When a C dangling bond (backed by three Si) with Al in place of the C near the interface of SiO2 on the polar faces of 4H-SiC (0.9 Å into the 4H-SiC from interface 2, the C face, (000-1), of 4H-SiC against SiO2) is calculated with HISS (remark: one site in one model; shallow levels aren't counted; includes a wider rearrangement of the stack; its depth differs with its charge), the lowest-formation-energy charge state with the Fermi level at the valence band edge of 4H-SiC is 4 e and the equilibrium defect charge with EF aligned to the bottom of the conduction band of 4H-SiC is -1 e.